Computed values

When Na2 O5 Si2 [P2₁] is calculated with r²SCAN (remark: without LO-TO splitting), the ω_max(Γ) is 1096 cm-1.
When Be1 La2 O4 [P2₁/c] is calculated with r²SCAN (remark: without LO-TO splitting), the ω_max(Γ) is 817 cm-1.
We ran r²SCAN on O8 Sc4 Ti1 [Amm2] (remark: without LO-TO splitting) and found that its ω_max(Γ) is 723 cm-1.
We ran r²SCAN on Al2 O5 Ti1 [P-1] (remark: without LO-TO splitting) and found that its ω_max(Γ) is 878 cm-1.
When As2 Mg1 Zn2 [P-3m1] is calculated with HSEsol (remark: without LO-TO splitting), the ω_max(Γ) is 245 cm-1.
We ran r2SCAN+U on Cu1 Nb2 O6 [P2₁/c] (remark: without LO-TO splitting) and found that its ω_max(Γ) is 878 cm-1.
When Ge3 Hf4 O16 Rb4 [P-4] is calculated with r2SCANh (remark: without LO-TO splitting), the ω_max(Γ) is 869 cm-1.
We ran r2SCANh on Ba3 N1 Nb5 O14 [Pc] (remark: without LO-TO splitting) and found that its ω_max(Γ) is 994 cm-1.